First-principles data

Task: estimate the DFT-r2SCAN result for AuMgSc (space group No. 194).
Answer: DOS at E_F with SOC 0.53 per eV per atom